DFT results

With HSE, we obtain for the (100) surface of CaPd2InGa (space group P4/nmm) (8.7 Å film) (remark: doubtful: it includes the strain energy of another functional's geometry) a surface energy γ of 0.92 J/m².
Calculations on the (100) surface of BaAu2BiSb (space group P4/nmm) (7.4 Å film) with HSE (remark: doubtful: it includes the strain energy of another functional's geometry) yield a surface energy γ of 0.49 J/m².
With r²SCAN, we obtain for Sn substituting for Bi in Sr2HgPBi (space group P-1) (1 in 6) a substitutional energy of 0.61 eV.
With r²SCAN, we obtain for a neutral silver self-interstitial in KAgRuCl6 (space group #149) (27-atom cell) a total spin moment m_s of the cell of 5 μ_B and a maximum site-projected spin moment of 1.103 μ_B.
With GGA-PBEsol, we obtain for a neutral C vacancy in Zr4CuC2N (space group R-3m) (32-atom cell, from the pure elements) (remark: doubtful: the cells may differ in a second way, such as a distortion that only some of them made, so their differences needn't come from the stated change) a formation energy of 2.04 eV.
Calculations on C substituting for N (site 2 of 4) in Sc5Al3N8 (space group P2/m) (1 in 16) with GGA-PBEsol yield a substitutional energy of 4.19 eV.
With HSE, we obtain for the (11-20) facet of Nb4B2SnGe (space group #187) (6.5 Å film) a workfunction of 3.99 eV.
With HSEsol, we obtain for the (11-20) surface of TiWN2 (space group P3m1) (4.6 Å film) an E_vac − E_VBM of 3.64 eV.
With r²SCAN+D3(BJ)-ATM, we obtain for the neutral calcium vacancy in CaLaGaSi (space group #38) (28-atom cell, from the pure elements) (remark: doubtful: it includes the strain energy of another functional's geometry) a formation energy of 2.74 eV.
Calculations on a two-dimensional (2D) nanosheet of CdSbO2F (space group #11) (2 layers) with rVV10 yield an E_vac − E_CBM of 4.37 eV.
Calculations on a sulfur substitutional on antimony in Na4Ag2PSb (space group #38) (1 in 4) with AM05 yield a computed max. energy gap near E_F of 0.586 eV and a computed occupied-unoccupied gap of 0.000 eV.
With r²SCAN, we obtain for a tantalum substitutional on zirconium in Zr2N2Te (space group #164) (1 in 12) a DOS within ~0.4 eV of E_F of 0.126 states/eV per atom.
With SCAN, we obtain for Ta4AlC3 MAX phase a DOS within ~0.4 eV of E_F of 0.309 states/eV per atom.
Calculations on Nb2VC2 (space group #127) with DFT-LDA yield a computed E_gap of 0.00 eV.
Calculations on Au substituting for Co in HfFeCo4 (space group F-43m) (1 in 16) with SCAN+rVV10 (remark: doubtful: it includes the strain energy of another functional's geometry) yield a substitutional energy of 0.45 eV.
With HSE, we obtain for a copper substitutional on chromium in TaCrB4 (space group #191) (1 in 4) (remark: doubtful) a substitutional energy of 1.95 eV.
Calculations on a lead substitutional on aluminum in AlB4N5 (space group #82) (1 in 4) with BLYP yield a total spin moment m_s of the cell of 1 μ_B and a maximum site-projected spin moment of 0.128 μ_B.
With GGA-PBEsol, we obtain for a slab cut parallel to the (100) plane of NiSiSe (about 8 Å thick) (remark: doubtful: the gap is so narrow that the bands may be crossed or inverted) a computed E_gap of 0.06 eV.
Calculations on Ag2Pd4Al (space group #1) with EAM (force field) yield a G_Hill of 39.15 GPa, an aggregate Young's modulus Y (VRH) of 107.9 GPa, an ω_max(Γ) of the simulation cell of 265.4 cm-1, an energy of mixing ΔE_mix (reference states: Ag6Al and Pd6Al, both in space group R-3) of 41.42 meV/atom, a ν (Hill average) of 0.378 and a polycrystalline longitudinal sound velocity of 4.426 km/s.
With r²SCAN, we obtain for Cl substituting for O (site 3 of 4) in Ba2LaCu3O7 (space group P4mm) (1 in 28) a unit-cell parameter a of 3.990 Å, a lattice parameter c of 11.55 Å, an average distance from the dopant site to its 2 nearest neighbors of 2.175 Å and a volume change per atom of 2.799 %.
With HSE, we obtain for a lutetium substitutional on titanium in C54 titanium disilicide (1 in 12) a substitutional energy of 1.85 eV.
Calculations on neutral hydrogen in an interstitial position in WCo3Ni4 (space group #139) (32-atom cell, from the pure elements) with PET-OMat-S (machine-learned potential) yield a formation energy of 0.14 eV.
With MACE-MPA-0 (machine-learned potential), we obtain for Ti6O2N (space group #136) an average volume per atom of 12.3 Å3/atom.
Calculations on Ca2H3Cl (space group #164) with PET-OMat-S (machine-learned potential) yield an average volume per atom of 14.2 Å3/atom.